First-principles data

Ni2P (P-62m); derived from the RPA on formation and cohesion (on PBEsol's orbitals); formation energy per P atom by the RPA -1.26 eV